Compound; Symmetry; Theory; Mean atomic spin moment of europium including its induced spin density [Bohr magnetons]
strontium europium zirconium oxide Sr3EuZr4O12; Pm, #6; r2SCAN+U; 6.99